Computed values

gaseous Ti(NEtMe), name: (ethylmethylamido)titanium by binary-encounter-Bethe (BEB) theory on Hartree-Fock orbitals with an ωB97M-V threshold (remark: not checked against measurements; Hartree-Fock's electronic state may differ from DFT's; a ground state's spin is unsure) -> Maxwellian electron-impact ionization rate coefficient at T$_{e}$ = 2 eV 2.3e-15 m³/s, Maxwellian electron-impact ionization rate coefficient at T$_{e}$ = 3 eV 9.4e-15 m³/s, Maxwellian electron-impact ionization rate coefficient at T$_{e}$ = 5 eV 3.6e-14 m³/s, Maxwellian electron-impact ionization rate coefficient at T$_{e}$ = 10 eV 1.3e-13 m³/s
gaseous Ga(NCO)2, name: bis(isocyanato)gallium by binary-encounter-Bethe (BEB) theory on Hartree-Fock orbitals with an ωB97M-V threshold (remark: not checked against measurements) -> Maxwellian electron-impact ionization rate coefficient at T$_{e}$ = 2 eV 1.7e-16 m³/s, Maxwellian electron-impact ionization rate coefficient at T$_{e}$ = 3 eV 1.4e-15 m³/s, Maxwellian electron-impact ionization rate coefficient at T$_{e}$ = 5 eV 1e-14 m³/s, Maxwellian electron-impact ionization rate coefficient at T$_{e}$ = 10 eV 5.8e-14 m³/s
gaseous RhCp(C2H4), name: (cyclopentadienyl)(ethylene)rhodium by binary-encounter-Bethe (BEB) theory on Hartree-Fock orbitals with an ωB97M-V threshold (remark: not checked against measurements; Hartree-Fock's electronic state may differ from DFT's) -> Maxwellian electron-impact ionization rate coefficient at T$_{e}$ = 2 eV 1.2e-15 m³/s, Maxwellian electron-impact ionization rate coefficient at T$_{e}$ = 3 eV 6.9e-15 m³/s, Maxwellian electron-impact ionization rate coefficient at T$_{e}$ = 5 eV 3.5e-14 m³/s, Maxwellian electron-impact ionization rate coefficient at T$_{e}$ = 10 eV 1.6e-13 m³/s
gaseous HfCl3I, name: trichloroiodohafnium by binary-encounter-Bethe (BEB) theory on Hartree-Fock orbitals with an ωB97M-V threshold (remark: not checked against measurements; Hartree-Fock's electronic state may differ from DFT's) -> Maxwellian electron-impact ionization rate coefficient at T$_{e}$ = 2 eV 4.3e-16 m³/s, Maxwellian electron-impact ionization rate coefficient at T$_{e}$ = 3 eV 3.8e-15 m³/s, Maxwellian electron-impact ionization rate coefficient at T$_{e}$ = 5 eV 2.5e-14 m³/s, Maxwellian electron-impact ionization rate coefficient at T$_{e}$ = 10 eV 1.3e-13 m³/s
gaseous SiHEt2, name: diethylhydridosilicon by binary-encounter-Bethe (BEB) theory on Hartree-Fock orbitals with an ωB97M-V threshold (remark: not checked against measurements) -> Maxwellian electron-impact ionization rate coefficient at T$_{e}$ = 2 eV 6.6e-16 m³/s, Maxwellian electron-impact ionization rate coefficient at T$_{e}$ = 3 eV 4e-15 m³/s, Maxwellian electron-impact ionization rate coefficient at T$_{e}$ = 5 eV 2.2e-14 m³/s, Maxwellian electron-impact ionization rate coefficient at T$_{e}$ = 10 eV 1.1e-13 m³/s
gaseous TaO(NH2), name: amidooxotantalum by binary-encounter-Bethe (BEB) theory on Hartree-Fock orbitals with an ωB97M-V threshold (remark: not checked against measurements; Hartree-Fock's electronic state may differ from DFT's; spin-contaminated) -> Maxwellian electron-impact ionization rate coefficient at T$_{e}$ = 2 eV 9e-16 m³/s, Maxwellian electron-impact ionization rate coefficient at T$_{e}$ = 3 eV 4.5e-15 m³/s, Maxwellian electron-impact ionization rate coefficient at T$_{e}$ = 5 eV 2e-14 m³/s, Maxwellian electron-impact ionization rate coefficient at T$_{e}$ = 10 eV 7.7e-14 m³/s
gaseous ZrF4, name: zirconium tetrafluoride by binary-encounter-Bethe (BEB) theory on Hartree-Fock orbitals with an ωB97M-V threshold (remark: not checked against measurements; Hartree-Fock's electronic state may differ from DFT's) -> Maxwellian electron-impact ionization rate coefficient at T$_{e}$ = 2 eV 1.8e-17 m³/s, Maxwellian electron-impact ionization rate coefficient at T$_{e}$ = 3 eV 3.1e-16 m³/s, Maxwellian electron-impact ionization rate coefficient at T$_{e}$ = 5 eV 3.7e-15 m³/s, Maxwellian electron-impact ionization rate coefficient at T$_{e}$ = 10 eV 3e-14 m³/s
gaseous MoOF, name: fluorooxomolybdenum by binary-encounter-Bethe (BEB) theory on Hartree-Fock orbitals with an ωB97M-V threshold (remark: not checked against measurements; Hartree-Fock's electronic state may differ from DFT's) -> Maxwellian electron-impact ionization rate coefficient at T$_{e}$ = 2 eV 1.9e-16 m³/s, Maxwellian electron-impact ionization rate coefficient at T$_{e}$ = 3 eV 1.3e-15 m³/s, Maxwellian electron-impact ionization rate coefficient at T$_{e}$ = 5 eV 7.8e-15 m³/s, Maxwellian electron-impact ionization rate coefficient at T$_{e}$ = 10 eV 4e-14 m³/s
gaseous Ti(MeCp)F3, name: trifluoro(methylcyclopentadienyl)titanium by binary-encounter-Bethe (BEB) theory on Hartree-Fock orbitals with an ωB97M-V threshold (remark: not checked against measurements; Hartree-Fock's electronic state may differ from DFT's) -> Maxwellian electron-impact ionization rate coefficient at T$_{e}$ = 2 eV 2.6e-16 m³/s, Maxwellian electron-impact ionization rate coefficient at T$_{e}$ = 3 eV 2.1e-15 m³/s, Maxwellian electron-impact ionization rate coefficient at T$_{e}$ = 5 eV 1.5e-14 m³/s, Maxwellian electron-impact ionization rate coefficient at T$_{e}$ = 10 eV 9.3e-14 m³/s
gaseous HC3N, name: cyanoacetylene by binary-encounter-Bethe (BEB) theory on Hartree-Fock orbitals with an ωB97M-V threshold (remark: not checked against measurements) -> Maxwellian electron-impact ionization rate coefficient at T$_{e}$ = 2 eV 9.2e-17 m³/s, Maxwellian electron-impact ionization rate coefficient at T$_{e}$ = 3 eV 9.3e-16 m³/s, Maxwellian electron-impact ionization rate coefficient at T$_{e}$ = 5 eV 7e-15 m³/s, Maxwellian electron-impact ionization rate coefficient at T$_{e}$ = 10 eV 4e-14 m³/s
gaseous W(C6H6)(CO)2, name: (benzene)dicarbonyltungsten by binary-encounter-Bethe (BEB) theory on Hartree-Fock orbitals with an ωB97M-V threshold (remark: not checked against measurements; Hartree-Fock's electronic state may differ from DFT's) -> Maxwellian electron-impact ionization rate coefficient at T$_{e}$ = 2 eV 2.5e-15 m³/s, Maxwellian electron-impact ionization rate coefficient at T$_{e}$ = 3 eV 1.2e-14 m³/s, Maxwellian electron-impact ionization rate coefficient at T$_{e}$ = 5 eV 4.9e-14 m³/s, Maxwellian electron-impact ionization rate coefficient at T$_{e}$ = 10 eV 1.9e-13 m³/s
gaseous NbH2, name: niobium dihydride by binary-encounter-Bethe (BEB) theory on Hartree-Fock orbitals with an ωB97M-V threshold (remark: not checked against measurements; its ionization threshold is unsure; Hartree-Fock's electronic state may differ from DFT's) -> Maxwellian electron-impact ionization rate coefficient at T$_{e}$ = 2 eV 6.4e-16 m³/s, Maxwellian electron-impact ionization rate coefficient at T$_{e}$ = 3 eV 3.7e-15 m³/s, Maxwellian electron-impact ionization rate coefficient at T$_{e}$ = 5 eV 1.8e-14 m³/s, Maxwellian electron-impact ionization rate coefficient at T$_{e}$ = 10 eV 6.9e-14 m³/s